First-principles data

We ran B3LYP-D4/C-PCM with no outer waters on the aqueous [CuF2(OH)(H2O)]⁻ ion (square planar, doublet) and found that its shortest bond length from Cu to F is 1.902 Å, its longest bond length from Cu to F is 1.912 Å, its bond length from Cu to hydroxide is 1.894 Å and its bond length from Cu to water is 2.078 Å.